BiNiTe (P213) was studied in linear response in PBEsol, where its electron-phonon mass enhancement parameter λ equals 0.30.
rhombohedral BiThAcSb (R3m) was studied in linear response in PBEsol, where its electron-phonon mass enhancement parameter λ equals 0.25.